* amorphous In-Ga-Zn-O (In:Ga:Zn = 4:1:1), O atom (bonded to 3 In and 1 Zn; 3.05 Å from the defect) at an O vacancy with one H 4.1 Å away (charge -1; as H on metal; the missing O was bonded to 3 In and 1 Ga; the metals nearest to the vacant site are In at 1.6 Å, In at 1.7 Å, In at 2.5 Å, In at 3.3 Å and In at 3.4 Å): LAK on r²SCAN geometries (remark: such values missed their lab check; a learned potential made the glass; it may ionize in a larger cell; metals trap two of the electrons, and in HSE06 such forms are almost never as stable as charge +1) ¹⁷O quadrupolar coupling constant C_Q -2.20 MHz
* wurtzite ZnO, interstitial nitrogen atom (N(i)), q = +1, spin state 2S = 2: r²SCAN + T-matrix (remark: not checked against measurements; the defect's scattering is probably a little low; a charged defect's resonance can depend on the cell's size; leaves out scattering by the defect's spin or reorientation; rough, as an atom is too loosely held to be harmonic) lowest phonon scattering resonance frequency (sharp or broad) from phase-shift analysis 2.6 THz
* amorphous In-Ga-Zn-O (In:Ga:Zn = 3:2:1), In atom (with a share of the trapped electrons; neighbours O at 2.11, 2.18 and 2.21 Å; nearest metal In at 2.88 Å; 1.95 Å from the defect) at an O vacancy holding one H (charge -1; as H on metal; the missing O was bonded to 3 In; nearest metals In at 1.9 Å, In at 2.0 Å, In at 2.4 Å, In at 3.0 Å and Ga at 3.5 Å): DFT (r2SCAN) (remark: such values missed their lab check, which had only other elements; a learned potential made the glass; metals trap two of the electrons, and in HSE06 such forms are almost never as stable as charge +1) ¹¹⁵In NMR quadrupolar coupling parameter C_Q 323 MHz, EFG asymmetry parameter η 0.39
* gas-phase ion-pair formation e⁻ + La(OH)(OEt)2 → La(OEt)2⁺ + OH⁻ + e⁻: r²SCAN-D4//ωB97X-D3(BJ) (remark: not checked against measurements) thermodynamic threshold energy at 0 K 8.09 eV
* an S vacancy with added NH near the interface of amorphous Al2O3 on monolayer MoS2, 1.5 Å into the monolayer MoS2 from interface 1: HISS (remark: one site in one model; not checked against measurements) passivation reaction energy (negative if exothermic) exchanging atoms with N2 molecules and H2 molecules (Fermi level at mid-gap of monolayer MoS2) -2.90 eV, passivation reaction energy (negative if exothermic) from NH3, releasing H2 (Fermi level at mid-gap of monolayer MoS2) -1.67 eV
* amorphous In-Ga-Zn-O (In:Ga:Zn = 1:2:1), O atom (bonded to 1 In, 1 Ga and 1 Zn at 1.84 to 2.07 Å), quenched sample no. 7, free of defects: DFT (r2SCAN) (remark: such values missed their lab check; a learned potential made the glass) ¹⁷O quadrupolar coupling constant C_Q -3.81 MHz, EFG asymmetry parameter η 0.76
* •Si≡O3 defect near the interface of SiO2 on Si-strained Si0.75Ge0.25(110), 4.3 Å into the amorphous SiO2 from interface 2, total charge 0, reaction: Si-F + H2O → Si-OH + HF: DFT (r2SCAN) (remark: one path at one site in one model; only H's modes are counted, with one too many at the saddle; not checked against measurements) ΔE_ZPE‡ (forward, H) -0.117 eV, change in forward barrier height due to zero-point energy, deuterated -0.083 eV, change in reverse barrier height due to zero-point energy, H case -0.088 eV, ΔZPE of the reverse barrier with deuterium -0.062 eV, change in reaction energy due to zero-point energy, for hydrogen -0.029 eV, zero-point energy contribution to ΔE of reaction, with deuterium -0.020 eV
* α-Al2O3 [R-3c], yttrium-zinc pair (YAl–ZnAl), charge +2, spin 3/2, about C1 symmetry, nucleus: O with 2 Al at 1.89 to 1.90 Å, 1 Zn at 2.05 Å and 1 Y at 2.12 Å, 2.61 Å from the atom with the most spin: r²SCAN on HSE06 geometries (remark: the ground state is unsure; the sign means little, as η is near 1) nuclear quadrupole coupling constant of ¹⁷O 3.29 MHz
* wurtzite BeO, phosphorus replacing oxygen (PO), in the q = -1 charge state: PBEsol (partly with r²SCAN force constants) + T-matrix (remark: not checked against measurements; the defect's scattering is probably a little low; a charged defect's resonance can depend on the cell's size; the change in the bonds probably reaches beyond the atoms calculated) lowest phonon scattering resonance frequency (sharp or broad) from phase-shift analysis 6.9 THz
* gaseous CoCp(CO)(py)⁺, doublet, cation of: carbonyl(cyclopentadienyl)(pyridine)cobalt: ωB97X-D3(BJ) minimum Co–C distance between central atom and ligand 1.840 Å, center-to-ligand d_max(Co–C) 2.134 Å, distance between the cobalt and nitrogen atoms 1.953 Å, angle between the Co–C bond and the Co–Cp centroid vector 127 °, C–Co–N angle 98 °, ∠Cp–Co–N 131 °
* (001) SnF4 surface, reaction Sn* + 4 F* + 2 Zn(C2H5)2(g) → Sn vacancy + SnF2(C2H5)2(g) + 2 ZnF(C2H5)(g) at a top Sn atom (originally bonded to 6 F), lateral cell area of 1.65 nm²: RPBE//r²SCAN+rVV10 (remark: r2SCAN+rVV10 missed its lab check on which materials etch) energy change of the overall reaction per etched atom 0.00 eV
* cubic Sc2O3 [Ia-3], nitrogen-nitrogen pair (NO–NO), charge +1, C2 symmetry, atom: the other of the defect's two N, with 1 N and 3 Sc as neighbours: DFT (r2SCAN) largest eigenvalue of the on-site force-constant matrix (all other atoms held fixed) 34.4 eV/Å², on-site force constant along the intermediate principal axis (all other atoms fixed) 12.2 eV/Å², smallest eigenvalue of the on-site force-constant matrix with all other atoms held fixed 4.39 eV/Å²
* diamond cubic Si [Fd-3m], Ga on Si's site next to Sn on Si's site, in its lowest form at each charge: DD-r²SCAN relaxation volume in charge state 0 14.4 Å³, strain derivative of the formation energy in charge state 0 under tensile biaxial strain in the (001) plane -112 meV/%, lowest slope of formation energy vs. tensile strain among defect orientations, uniaxial stress along [110], charge 0 -80 meV/%, highest slope of formation energy vs. tensile strain among defect orientations, uniaxial stress along [110], charge 0 -25 meV/%
* Ag diffusion along the Cu(111)/Ru(0001) coincidence interface, 13:12 surface unit cells, twist angle 16.1°, in-plane strain in Ru of -2.7% and -2.7%: DFT (r2SCAN) (remark: this method missed its lab check; an idealized interface) excess energy of Ag on a substitutional site over the most favorable Ag configuration there 0.00 eV, energy of substitutional Ag paired with an Cu-site vacancy, relative to the lowest-energy Ag state there 0.69 eV
* MgZnO2 (Pmc21) with 6.25% of the Mg sites occupied by Ga (1.3×10²¹ cm⁻³), ordered alloy phase, periodic dopants in the neutral charge state, lattice vectors of the r2SCAN-relaxed undoped host: DFT (r2SCAN) (remark: the same calculation in HSE06 missed its lab check) spin-orbit correction to the optical effective mass m*_opt in a rigid-band model of the pristine host at equal electron density 0.0 %
* aqueous species Ge(C4H4O5)(OH)3⁻, trigonal bipyramidal, singlet, ligand bound by 1 alcohol O and 1 carboxyl O, protonated at carboxyl O; ligand, in any protonation state: L-malate: ωB97M-V/SMD//B3LYP-D4 with no outer waters E_HOMO -10.080 eV, lowest virtual orbital energy εL (possibly a diffuse state) 0.696 eV, gas-to-solution transfer energy (continuum solvent model) -258.5 kJ/mol, molecular dipole moment referenced to the center of mass 7.21 D
* structurally amorphous Ti45Al30N25, structure obtained by quenching the liquid: LDA on PBEsol geometries (remark: a learned potential made the glass) electronic density of states at the Fermi energy 0.58 states/(eV atom)
* MoP(10-10) surface [P-6m2], WC structure, slab thickness 16.8 Å, relaxed in a 1×1 cell, interlayer spacing 1.87 Å at the cut, P and Mo terminations on opposite surfaces, P-terminated side, Mo at a depth of 1.04 Å from the outermost atom: DFT (r2SCAN) (remark: r2SCAN probably overstates the clean faces' magnetism) z − z_bulk (z along the outward surface normal) -0.06 Å, lateral displacement relative to the bulk-terminated position 0.00 Å, net Bader charge 0.87 e, shortest Mo-P interatomic distance 2.415 Å, magnetic moment on the atom 0.00 μ_B
* aqueous cleavage of the Si-Ge bond of SiH-Ge at a corner of a ten-atom cage cut from silicon and capped with H, as on a (111) face, with Si elsewhere (a cluster model of SiGe) by HF, plus 3 explicit H2O, etchant conc. 1 M, proceeding directly with no adduct on a path other than the lowest found: LC-ωPBE-D3(BJ)/SMD//B3LYP-D4 (remark: this method missed its lab check; ωB97M-V's barriers for Ge and SiGe are far above those from measured etch rates) effective activation Gibbs energy at 25 °C (maximum rise above the lowest preceding minimum, reactants included) 135.6 kJ/mol
* isolated N adatom on Ta(100): r²SCAN+rVV10 (remark: not checked against measurements) energy change on adsorbing an isolated atom on the surface (negative if bound) -8.358 eV
* H-doped Nb(110) (one substitutional dopant, site 4.6 Å below the surface), H at the vacancy edge, cost of creating the vacancy included: rev-vdW-DF2 (remark: this method missed its lab check on pure metals) energy to substitute H for Nb, with H from ½ H2(g) and Nb returned to Nb(s) 2.05 eV
* monoclinic ZrO2 [P21/c], Os on Zr's site, charge -1, spin 1/2, about C1 symmetry, nucleus: O with 1 Os at 2.01 Å and 2 Zr at 2.01 to 2.15 Å, 2.01 Å from the atom with the most spin: r²SCAN on HSE06 geometries (remark: in a test radical the isotropic part was over 25% off the all-electron value) ¹⁷O isotropic hyperfine coupling constant -6.07 MHz, ¹⁷O dipolar hyperfine coupling T (A∥ = a_iso + 2T) -6.15 MHz
* amorphous InGaZnO4 with 6.9 OH per nm², band of the W-O stretch of OH bonded to Ga and W (one mode per cell) at the reacting site after the step O-WF5* + H2O → O-WF4(OH)* + HF (earlier: WF6 binds at O-H and loses F as HF), 1.2 nm² cell: r²SCAN+rVV10 (remark: such values missed their lab check in r2SCAN+rVV10; one small patch, and a learned potential made the glass; the product may have lower forms) ν̃_harm 422 1/cm
* Al3Nb [I4/mmm], D022 lattice held at a constant hydrostatic tension of 2 GPa and strained in tension along [100], other stresses relaxed, stress and strain counted from the hydrostatically loaded state: DFT (r2SCAN) (remark: not checked against measurements; in r2SCAN an instability sets in before the peak) ideal tensile strength σ_ideal at the first Cauchy stress maximum 23.8 GPa, engineering tensile strain at peak stress 15.7 %
* gaseous BBr3(NHMe2), name: tribromo(dimethylamine)boron: G0W0@ωB97X-D3(BJ)//ωB97X-D3(BJ) negative of the energy of occupied level 1 relative to vacuum, counted from the highest, degenerate levels grouped 9.5 eV, negative of the energy of occupied level 2 relative to vacuum, counted from the highest, degenerate levels grouped 9.9 eV, negative of the energy of occupied level 3 relative to vacuum, counted from the highest, degenerate levels grouped 10.6 eV, negative of the energy of occupied level 4 relative to vacuum, counted from the highest, degenerate levels grouped 10.7 eV, negative of the energy of occupied level 5 relative to vacuum, counted from the highest, degenerate levels grouped 12.6 eV, negative of the energy of occupied level 6 relative to vacuum, counted from the highest, degenerate levels grouped 13.6 eV
* gas-phase dissociative electron attachment e⁻ + SiMe3(CH2tBu) → SiMe3 + CH2tBu⁻: CCSD(T)//ωB97X-D3(BJ) (remark: not checked against measurements) thermodynamic threshold energy at 0 K 3.64 eV
* reaction NiCp(NO)* → Ni(NO)* + (Cp)* on Ni-terminated δ-Ni2Si(100) (axes b < a < c) precovered with 2.9 N(CH3)2 per nm², simulation cell of 1.05 nm² in the surface plane: harmonic transition-state theory on r²SCAN+rVV10//rev-vdW-DF2 (remark: the same calculation in rev-vdW-DF2 missed its lab check on clean surfaces' barriers; the layer rearranges into a higher form than its reference, and a lower one may exist; an adsorbate's ring lies on the surface, and has nearly left its metal; the barrier may be too high, as the path starts above the reactants' lowest state; a lower path, on which other bonds change too, may exist; may be too fast, as any rise to the separated fragments isn't counted) log10 k_fwd (s⁻¹) at 200 °C -1.3, log10 k_fwd (s⁻¹) at 300 °C 1.3, log10 k_fwd (s⁻¹) at 400 °C 3.2
* Ru(CO)4 on the (0001) surface of ruthenium precovered with 5.9 oxygen atoms per nm², simulation cell of 1.02 nm² in the surface plane: rev-vdW-DF2 shortest Ru(adsorbate)–Ru(surface) bond length 2.58 Å, shortest adsorbate-to-substrate C–Ru bond distance 2.09 Å, shortest adsorbate-to-substrate O–Ru bond distance 2.38 Å, longest ruthenium-carbon bond length in the adsorbate 2.06 Å, longest carbon-oxygen bond length in the adsorbate 1.21 Å
* C_O-H complex near the a-Al2O3/a-InGaZn4O7 interface, in the amorphous Al2O3, 0.3 Å away from interface 1: HISS (remark: one site in one model; includes a wider rearrangement of the stack; its depth differs with its charge; the passivant doesn't stay bonded at the defect; a nearby site is lower; a lower state of another sort isn't counted; an unsure charge correction; not checked against measurements) passivation reaction energy referenced to H2 molecules, with the Fermi level at mid-gap of amorphous InGaZn4O7 (negative = exothermic) -1.31 eV
* non-crystalline In-Ga oxide of metal composition In:Ga = 1:1, metal with the most spin at an O vacancy (charge +1): HSE06 on r²SCAN geometries (remark: not checked against measurements; a learned potential made the glass; this method's Ga and In couplings were 30 to 70% too small in two measured radicals; the isotropic part lacks core polarization; such forms are almost never the stable ones; some sites may ionize in a larger cell; some sites aren't minima in HSE06) average Fermi contact coupling A_iso of ⁶⁹Ga over the 15 sites where that is Ga 1758 MHz, A_iso(⁶⁹Ga), minimum over 15 sites where that is Ga 686 MHz, highest isotropic hyperfine constant a_iso for ⁶⁹Ga of 15 sites where that is Ga 3635 MHz, spread (1σ) of the ⁶⁹Ga Fermi contact coupling constant over 15 sites where that is Ga 801 MHz, isotropic ⁶⁹Ga hyperfine coupling (mean over the 12 sites where it's bonded to 3 O) 1842 MHz
* Ni monomer at an A step (square microfacet) on Hf(0001): RPBE (remark: the program warned about an electronic state; the slab's magnetism may be an artefact) adsorption energy difference between the foot of the step and the terrace (step minus terrace, negative if the step is favored) -0.476 eV
* c-BN, interstitial tantalum atom (Ta(i)): G0W0 from r²SCAN + r²SCAN relaxation energies (remark: a lower state may be missing; not converged with the cell's size; spin-orbit coupling matters here, and is left out; less sure for a partly filled d or f shell; the host's gap may be too narrow; the guest may have taken a host atom's site; not checked against measurements) (+1/0) CTL above the VBM 4.03 eV, (0/-1) CTL above the VBM 5.94 eV